Calculated properties

With ωB97X-D3(BJ), we obtain for the exit-channel complex of the gas-phase Ta(CH$_{3}$)$_{3}$Cl$_{2}$ + Al(CH$_{3}$)$_{3}$ → Ta(CH$_{3}$)$_{4}$Cl + Al(CH$_{3}$)$_{2}$Cl ligand exchange (singlet) a S − S(separated reactants) at 298 K and 1 bar of -194.7 J/(mol K), a length of the additional Cl-Al bond between the two reactants of 2.27 Å, a Cl–Al Mayer BO (additional inter-reactant bond) of 0.66 and a Hirshfeld charge of the first reactant fragment of 0.11 e.
Calculations on an intermediate local minimum on the potential energy surface of the gas-phase protolysis RhCl(CO)$_{2}$ + N$_{2}$H$_{4}$ → Rh(NH$_{2}$NH)(CO)$_{2}$ + HCl (singlet, whose only reacting bonds are the old H-N and the new Rh-N) with ωB97X-D3(BJ) yield a S − S(separated reactants) at 298 K and 1 bar of -178.6 J/(mol K), a length of the additional Cl-H bond between the two reactants of 2.00 Å, a Cl–H Mayer BO (additional inter-reactant bond) of 0.26 and a Hirshfeld charge of the first reactant fragment of -0.31 e.
With ωB97X-D3(BJ), we obtain for the reactant complex of the gas-phase insertion Si(CH3)3(N(CH3)2) + SiF2 → CH3N(CH3)Si(CH3)2SiF2CH3 (singlet) a S − S(separated reactants) at 298 K and 1 bar of -190.1 J/(mol K), a length of the additional N-Si bond between the two reactants of 2.08 Å, a N–Si Mayer BO (additional inter-reactant bond) of 0.51 and a Hirshfeld charge of the first reactant fragment of 0.31 e.
With ωB97X-D3(BJ), we obtain for the reactant complex of the gas-phase ligand exchange RhCl3 + BH3 → RhHCl2 + BH2Cl (singlet) (remark: a ground state's spin is unsure) a S − S(separated reactants) at 298 K and 1 bar of -139.5 J/(mol K).
With ωB97X-D3(BJ), we obtain for the encounter complex of In(CH$_{3}$)$_{3}$ and SiH$_{2}$ preceding the gas-phase insertion that yields In(SiH$_{2}$CH$_{3}$)(CH$_{3}$)$_{2}$ (singlet) a S − S(separated reactants) at 298 K and 1 bar of -128.1 J/(mol K) and a Hirshfeld charge of the first reactant fragment of 0.20 e.
Calculations on the pre-reaction complex for the gas-phase reaction NH$_{3}$ + Si(O)(OSiH$_{3}$)$_{2}$ → Si(OH)(NH$_{2}$)(OSiH$_{3}$)$_{2}$ (singlet; second reactant: a molecular model of a silanone, which is an Si=O; surface modeled: silica) with ωB97X-D3(BJ) yield a S − S(separated reactants) at 298 K and 1 bar of -146.1 J/(mol K) and a Hirshfeld charge of the first reactant fragment of 0.43 e.
With ωB97X-D3(BJ), we obtain for the pre-reaction complex of the gas-phase ligand exchange MoCl$_{5}$ + SiH$_{3}$N(CH$_{3}$)$_{2}$ → Mo(N(CH$_{3}$)$_{2}$)Cl$_{4}$ + SiH$_{3}$Cl (doublet) a S − S(separated reactants) at 298 K and 1 bar of -205.1 J/(mol K), a Hirshfeld charge of the first reactant fragment of -0.12 e and a N$_{α}$ − N$_{β}$ on the first reactant fragment of 0.99.
With ωB97X-D3(BJ), we obtain for the reactant complex of the gas-phase reaction HfCpCl3 + SiH3NHSiH3 → Hf(N(SiH3)2)Cl3 + CpH (singlet; second reactant: a molecular model of an imide bridge; surface modeled: silicon nitride) a S − S(separated reactants) at 298 K and 1 bar of -222.7 J/(mol K), a length of the additional Hf-Si bond between the two reactants of 3.02 Å, a Hf–Si Mayer BO (additional inter-reactant bond) of 0.18, a length of the additional Hf-H bond between the two reactants of 2.44 Å, a Hf–H Mayer BO (additional inter-reactant bond) of 0.13 and a Hirshfeld charge of the first reactant fragment of -0.14 e.
With ωB97X-D3(BJ), we obtain for the product complex of the gas-phase reaction Hf(CH3O)(MeCp)2(CH3) + HOSiH2OSiH2OH → Hf(OSiH2OSiH2OH)(CH3O)(MeCp)(CH3) + MeCpH (singlet; second reactant: a molecular model of a pair of neighbouring silanols; surface modeled: silica; MeCpH: 1-methylcyclopentadiene) a S − S(separated reactants) at 298 K and 1 bar of -190.7 J/(mol K), a length of the additional Hf-O bond between the two reactants of 2.47 Å, a Hf–O Mayer BO (additional inter-reactant bond) of 0.26 and a Hirshfeld charge of the first reactant fragment of 0.20 e.
With ωB97X-D3(BJ), we obtain for the product complex of the gas-phase ligand exchange Ir(MeCp)(chd) + Al(CH3)3 → Ir(CH3)(chd) + Al(MeCp)(CH3)2 (singlet; chd: 1,3-cyclohexadiene) a S − S(separated reactants) at 298 K and 1 bar of -193.7 J/(mol K), a length of the additional Ir-Al bond between the two reactants of 2.47 Å, an Ir–Al Mayer BO (additional inter-reactant bond) of 0.51 and a Hirshfeld charge of the first reactant fragment of 0.19 e.
Calculations on the reactant complex of the gas-phase abstraction Ir(acac)(CO)2 + NH2 → Ir(CH3C(O)CHC(CH2)O)(CO)2 + NH3 (doublet; acac: acetylacetonate) with ωB97X-D3(BJ) yield a S − S(separated reactants) at 298 K and 1 bar of -100.6 J/(mol K), a Hirshfeld charge of the first reactant fragment of 0.02 e and a N$_{α}$ − N$_{β}$ on the first reactant fragment of 0.03.
With ωB97X-D3(BJ), we obtain for the reactant complex of the gas-phase oxidative addition Ru(chd)(CO)2 + Si2H6 → Ru(SiH3)2(chd)(CO)2 (singlet; chd: 1,3-cyclohexadiene) a S − S(separated reactants) at 298 K and 1 bar of -175.1 J/(mol K), a length of the additional Ru-H bond between the two reactants of 1.65 Å, a Ru–H Mayer BO (additional inter-reactant bond) of 0.54 and a Hirshfeld charge of the first reactant fragment of 0.18 e.
Calculations on the reactant complex of the gas-phase reaction Al(CH3CH(CH3)O)(CH3)2 + Si(OCH3)(OSiH3)3 → Al(OSi(OSiH3)3)(CH3CH(CH3)O)(CH3) + C2H6 (singlet; second reactant: a molecular model of a methoxy group; surface modeled: silica) with ωB97X-D3(BJ) yield a S − S(separated reactants) at 298 K and 1 bar of -263.1 J/(mol K) and a Hirshfeld charge of the first reactant fragment of -0.18 e.
With ωB97X-D3(BJ), we obtain for the reactant complex of the gas-phase reaction Al(CH3CH(CH3)O)(CH3)2 + Si(OH)(NH2)3 → Al(OSi(NH2)3)(CH3)2 + CH3CH(CH3)OH (singlet; second reactant: a molecular model of a silanol on nitride; surface modeled: silicon nitride) a S − S(separated reactants) at 298 K and 1 bar of -218.7 J/(mol K), a length of the additional Al-N bond between the two reactants of 2.02 Å, an Al–N Mayer BO (additional inter-reactant bond) of 0.58 and a Hirshfeld charge of the first reactant fragment of -0.20 e.
Calculations on the gas-phase Mo(CO)5···B(OH)(OSiH3)2 prereaction complex leading to MoH(OB(OSiH3)2)(CO)5 (singlet; second reactant: a molecular model of boron's hydroxyl; surface modeled: silica) with ωB97X-D3(BJ) yield a S − S(separated reactants) at 298 K and 1 bar of -177.7 J/(mol K) and a Hirshfeld charge of the first reactant fragment of -0.09 e.
Calculations on the pre-reaction complex of the gas-phase protolysis ScCl3 + H2O2 → Sc(OOH)Cl2 + HCl (spin singlet) with ωB97X-D3(BJ) yield a S − S(separated reactants) at 298 K and 1 bar of -145.1 J/(mol K) and a Hirshfeld charge of the first reactant fragment of -0.21 e.
Calculations on the product complex of the gas-phase reaction HfCp2Cl2 + Si(OH)(NH2)3 → Hf(OSi(NH2)3)CpCl2 + CpH (singlet; second reactant: a molecular model of a silanol on nitride; surface modeled: silicon nitride) with ωB97X-D3(BJ) yield a S − S(separated reactants) at 298 K and 1 bar of -179.2 J/(mol K), a length of the additional Hf-N bond between the two reactants of 2.39 Å, a Hf–N Mayer BO (additional inter-reactant bond) of 0.48 and a Hirshfeld charge of the first reactant fragment of 0.05 e.
Calculations on the reactant complex of the gas-phase reaction MoO2Br2 + Si(NH2)(OSiH3)3 → MoO2(NH2)Br + SiBr(OSiH3)3 (singlet; second reactant: a molecular model of an amino group on oxide; surface modeled: silicon oxynitride) with ωB97X-D3(BJ) yield a S − S(separated reactants) at 298 K and 1 bar of -241.8 J/(mol K), a length of the additional Mo-O bond between the two reactants of 2.45 Å, a Mo–O Mayer BO (additional inter-reactant bond) of 0.15 and a Hirshfeld charge of the first reactant fragment of -0.13 e.
Calculations on the reactant complex of the gas-phase reaction HfCl4 + Si(CH3)(OSiH3)3 → Hf(CH3)Cl3 + SiCl(OSiH3)3 (singlet; second reactant: a molecular model of a methyl; surface modeled: a low-k organosilicate) with ωB97X-D3(BJ) yield a S − S(separated reactants) at 298 K and 1 bar of -184.8 J/(mol K), a length of the additional Hf-O bond between the two reactants of 2.30 Å, a Hf–O Mayer BO (additional inter-reactant bond) of 0.32 and a Hirshfeld charge of the first reactant fragment of -0.11 e.
Calculations on an intermediate of the gas-phase ligand exchange Ti(N(CH3)2)2Cl2 + AlH3 → TiH(N(CH3)2)Cl2 + AlH2(N(CH3)2) (singlet, with both the old and the new bonds) with ωB97X-D3(BJ) yield a S − S(separated reactants) at 298 K and 1 bar of -179.3 J/(mol K), a length of the additional Ti-Al bond between the two reactants of 2.81 Å, a Ti–Al Mayer BO (additional inter-reactant bond) of 0.23 and a Hirshfeld charge of the first reactant fragment of 0.11 e.
Calculations on an intermediate of the gas-phase oxidative addition Rh(acac)(CO) + CH4 → RhH(acac)(CH3)(CO) (singlet, with both the old and the new bonds; acac: acetylacetonate) with ωB97X-D3(BJ) yield a S − S(separated reactants) at 298 K and 1 bar of -128.1 J/(mol K) and a Hirshfeld charge of the first reactant fragment of -0.07 e.
Calculations on the exit-channel complex of the gas-phase TaBr$_{5}$ + AlH$_{3}$ → TaHBr$_{4}$ + AlH$_{2}$Br ligand exchange (singlet) with ωB97X-D3(BJ) yield a S − S(separated reactants) at 298 K and 1 bar of -139.0 J/(mol K), a length of the additional Ta-Al bond between the two reactants of 2.95 Å, a Ta–Al Mayer BO (additional inter-reactant bond) of 0.28, a length of the additional Ta-H bond between the two reactants of 1.87 Å, a Ta–H Mayer BO (additional inter-reactant bond) of 0.51 and a length of the additional Br-Al bond between the two reactants of 2.40 Å.
With ωB97X-D3(BJ), we obtain for the reactant complex of the gas-phase abstraction MoH2Cp2 + CH3 → MoHCp2 + CH4 (doublet) a S − S(separated reactants) at 298 K and 1 bar of -91.7 J/(mol K), a Hirshfeld charge of the first reactant fragment of 0.01 e and a N$_{α}$ − N$_{β}$ on the first reactant fragment of 0.01.
Calculations on the reactant complex of the gas-phase abstraction Ru(EtCp)(dmpd) + OH → Ru(cyclo[C(CHCH3)CHCHCHCH])(dmpd) + H2O (doublet; dmpd: 2,4-dimethylpentadienyl) with ωB97X-D3(BJ) yield a S − S(separated reactants) at 298 K and 1 bar of -135.3 J/(mol K), a length of the additional Ru-O bond between the two reactants of 2.57 Å, a Ru–O Mayer BO (additional inter-reactant bond) of 0.43, a Hirshfeld charge of the first reactant fragment of 0.27 e and a N$_{α}$ − N$_{β}$ on the first reactant fragment of 0.48.
Calculations on the pre-reaction complex of the gas-phase ligand exchange SiH2Cl2 + AlCl3 → SiHCl3 + AlHCl2 (spin singlet) with ωB97X-D3(BJ) yield a S − S(separated reactants) at 298 K and 1 bar of -147.3 J/(mol K), a length of the additional Cl-Al bond between the two reactants of 2.42 Å, a Cl–Al Mayer BO (additional inter-reactant bond) of 0.47 and a Hirshfeld charge of the first reactant fragment of 0.24 e.
Calculations on the pre-reaction complex of the gas-phase protolysis ZnCl$_{2}$ + HCOOH → Zn(HCOO)Cl + HCl (singlet) with ωB97X-D3(BJ) yield a S − S(separated reactants) at 298 K and 1 bar of -139.5 J/(mol K) and a Hirshfeld charge of the first reactant fragment of -0.11 e.
With ωB97X-D3(BJ), we obtain for the product complex of the gas-phase protolysis MoCp(CO)2(NO) + HI → MoI(CO)2(NO) + CpH (singlet) a S − S(separated reactants) at 298 K and 1 bar of -151.2 J/(mol K) and a Hirshfeld charge of the first reactant fragment of 0.26 e.
With ωB97X-D3(BJ), we obtain for the product complex of the gas-phase ligand exchange SnCl2 + Al(CH3)3 → Sn(CH3)Cl + Al(CH3)2Cl (singlet) a S − S(separated reactants) at 298 K and 1 bar of -173.7 J/(mol K), a length of the additional Cl-Al bond between the two reactants of 2.29 Å, a Cl–Al Mayer BO (additional inter-reactant bond) of 0.64 and a Hirshfeld charge of the first reactant fragment of 0.10 e.
With ωB97X-D3(BJ), we obtain for the product complex of the gas-phase protolysis Rh(CH2CHCH2)(CO)2 + HCOOH → Rh(HCOO)(CO)2 + CH3CHCH2 (singlet) a S − S(separated reactants) at 298 K and 1 bar of -158.2 J/(mol K) and a Hirshfeld charge of the first reactant fragment of 0.34 e.
With ωB97X-D3(BJ), we obtain for the product complex (PC) for the abstraction WF$_{6}$(g) + CH$_{3}$(g) → WF$_{5}$(g) + CH$_{3}$F(g) (doublet) a S − S(separated reactants) at 298 K and 1 bar of -93.1 J/(mol K), a Hirshfeld charge of the first reactant fragment of -0.26 e and a N$_{α}$ − N$_{β}$ on the first reactant fragment of 1.00.
With ωB97X-D3(BJ), we obtain for the reactant complex of the gas-phase oxidative addition Rh(C2H4)(acac) + SiH2Cl2 → Rh(SiH2Cl)(C2H4)(acac)Cl (singlet; acac: acetylacetonate) a S − S(separated reactants) at 298 K and 1 bar of -181.4 J/(mol K), a length of the additional Rh-H bond between the two reactants of 1.57 Å, a Rh–H Mayer BO (additional inter-reactant bond) of 0.65 and a Hirshfeld charge of the first reactant fragment of 0.16 e.
With ωB97X-D3(BJ), we obtain for the product complex of the gas-phase protolysis Rh(Me-amd)(CO)2 + HCOOH → Rh(HCOO)(CO)2 + HMe-amd (singlet; HMe-amd: N,N'-dimethylacetamidine, Me-amd: N,N'-dimethylacetamidinate) a S − S(separated reactants) at 298 K and 1 bar of -168.9 J/(mol K) and a Hirshfeld charge of the first reactant fragment of 0.33 e.